Computed values

r²SCAN+U (on a learned potential's structures, which DFT didn't relax again where its forces were small, with any size correction from that potential's own relaxations) run on TiV3O9 [Cc] finished: interstitial Cu migration barrier along the lowest-energy path = 0.467 eV
r²SCAN (on a learned potential's structures, which DFT didn't relax again where its forces were small, with any size correction from that potential's own relaxations) run on BaGd2O4 [Pnma] finished: interstitial Cu migration barrier along the lowest-energy path = 1.059 eV
r²SCAN+U (on a learned potential's structures, which DFT didn't relax again where its forces were small, with any size correction from that potential's own relaxations) run on MnO2 [I4/m] finished: interstitial Cu migration barrier along the lowest-energy path = 0.362 eV
r²SCAN (on a learned potential's structures, which DFT didn't relax again where its forces were small, with any size correction from that potential's own relaxations) run on BaLa2PdO5 [P4/mbm], ion: Cu, by: interstitial, directions: 1 finished: interstitial Cu migration barrier along the lowest-energy path = 0.848 eV
r²SCAN (on a learned potential's structures, which DFT didn't relax again where its forces were small, with any size correction from that potential's own relaxations) run on Sm2SiO5 [P21/c] finished: interstitial Cu migration barrier along the lowest-energy path = 0.886 eV
r²SCAN (on a learned potential's structures, which DFT didn't relax again where its forces were small, with any size correction from that potential's own relaxations) run on double perovskite barium zinc tungstate (remark: here with no correction for the supercell's size) finished: interstitial Cu migration barrier along the lowest-energy path = 0.495 eV
r²SCAN (on a learned potential's structures, which DFT didn't relax again where its forces were small, with any size correction from that potential's own relaxations) run on La4Ga6O15 [Ima2], ion: Cu, by: interstitial, directions: 1 finished: interstitial Cu migration barrier along the lowest-energy path = 1.368 eV
r²SCAN (on a learned potential's structures, which DFT didn't relax again where its forces were small, with any size correction from that potential's own relaxations) run on LuScSiO5 [C2/c] (remark: here with no correction for the supercell's size) finished: interstitial Cu migration barrier along the lowest-energy path = 0.625 eV
r²SCAN+U (on a learned potential's structures, which DFT didn't relax again where its forces were small, with any size correction from that potential's own relaxations) run on MgV3O8 [P21/c] finished: interstitial Cu migration barrier along the lowest-energy path = 0.608 eV
r²SCAN+U (on a learned potential's structures, which DFT didn't relax again where its forces were small, with any size correction from that potential's own relaxations) run on CoZr2O5 [Cmcm], ion: Cu, by: interstitial, directions: 1 finished: interstitial Cu migration barrier along the lowest-energy path = 1.261 eV
r²SCAN (on a learned potential's structures, which DFT didn't relax again where its forces were small, with any size correction from that potential's own relaxations) run on Sr2Ta2O7 [Cmcm], ion: Cu, by: interstitial, directions: 1 finished: interstitial Cu migration barrier along the lowest-energy path = 0.195 eV
r²SCAN (on a learned potential's structures, which DFT didn't relax again where its forces were small, with any size correction from that potential's own relaxations) run on B1 magnesium oxide (remark: here with no correction for the supercell's size) finished: interstitial Cu migration barrier along the lowest-energy path = 0.366 eV
r²SCAN (on a learned potential's structures, which DFT didn't relax again where its forces were small, with any size correction from that potential's own relaxations) run on β-aluminum titanate [Cmcm] finished: interstitial Cu migration barrier along the lowest-energy path = 1.256 eV
r²SCAN (on a learned potential's structures, which DFT didn't relax again where its forces were small, with any size correction from that potential's own relaxations) run on MgZrN2 [I41/amd] finished: interstitial Cu migration barrier along the lowest-energy path = 0.813 eV
r²SCAN+U (on a learned potential's structures, which DFT didn't relax again where its forces were small, with any size correction from that potential's own relaxations) run on Ni2SiO4 [Fd-3m] (remark: here with no correction for the supercell's size) finished: interstitial Cu migration barrier along the lowest-energy path = 0.169 eV
r²SCAN (on a learned potential's structures, which DFT didn't relax again where its forces were small, with any size correction from that potential's own relaxations) run on X2-scandium oxyorthosilicate (remark: here with no correction for the supercell's size) finished: interstitial Cu migration barrier along the lowest-energy path = 0.453 eV
r²SCAN (on a learned potential's structures, which DFT didn't relax again where its forces were small, with any size correction from that potential's own relaxations) run on ZrMoN2 [Pnma] finished: interstitial Cu migration barrier along the lowest-energy path = 0.421 eV
r²SCAN+U (on a learned potential's structures, which DFT didn't relax again where its forces were small, with any size correction from that potential's own relaxations) run on Mg3NiO4 [Pm-3m] (remark: here with no correction for the supercell's size) finished: interstitial Cu migration barrier along the lowest-energy path = 0.503 eV
r²SCAN+U (on a learned potential's structures, which DFT didn't relax again where its forces were small, with any size correction from that potential's own relaxations) run on Na3TlFe2O6 [C2/m], ion: Cu, by: interstitial, directions: 1 finished: interstitial Cu migration barrier along the lowest-energy path = 0.096 eV
r²SCAN (on a learned potential's structures, which DFT didn't relax again where its forces were small, with any size correction from that potential's own relaxations) run on CaNb3O6 [Immm], ion: Cu, by: interstitial, directions: 1 finished: interstitial Cu migration barrier along the lowest-energy path = 2.829 eV
r²SCAN (on a learned potential's structures, which DFT didn't relax again where its forces were small, with any size correction from that potential's own relaxations) run on barium orthosilicate [Pnma] finished: interstitial Cu migration barrier along the lowest-energy path = 0.654 eV
r²SCAN+U (on a learned potential's structures, which DFT didn't relax again where its forces were small, with any size correction from that potential's own relaxations) run on CaMnGe2O6 [C2/c] finished: interstitial Cu migration barrier along the lowest-energy path = 0.505 eV
r²SCAN (on a learned potential's structures, which DFT didn't relax again where its forces were small, with any size correction from that potential's own relaxations) run on Ga2GeO5 [Cmcm] finished: interstitial Cu migration barrier along the lowest-energy path = 0.915 eV
r²SCAN (on a learned potential's structures, which DFT didn't relax again where its forces were small, with any size correction from that potential's own relaxations) run on La3VO6 [Cmc21] finished: interstitial Cu migration barrier along the lowest-energy path = 0.409 eV